| compound | space group | functional | birefringence at 193 nm on HSE06's bands | refractive index at 193 nm on HSE06's bands |
|---|---|---|---|---|
| CsHSi₈ | P2₁/m | HSE06 | 0.129 | 1.23 |
| CrFO₄S | C2/c | HSE06 | 0.164 | 1.89 |
| MnSeO4 | Cmcm | HSE06 | 0.174 | 2.00 |
| MoO3 | Pc | HSE06 | 0.644 | 1.68 |
| Bi₈F₆Ti | P4/nmm | HSE06 | 0.262 | 0.66 |
| MgO₃Pd | C2/m | HSE06 | 0.528 | 1.16 |
| Ba2Ca2Zn3As3F5 | R-3m | HSE06 | 0.283 | 1.41 |
| CuGdO₂ | R-3m | HSE06 | 0.434 | 1.82 |
| La2CuFeO6 | R-3 | HSE06 | 0.002 | 2.00 |
| AgMgF5 | P-1 | HSE06 | 0.743 | 1.75 |
| Fe₂O₉Sr₃Te | P-3m1 | HSE06 | 0.162 | 1.51 |
| FeO₆OsPb₂ | I4mm | HSE06 | 0.049 | 2.46 |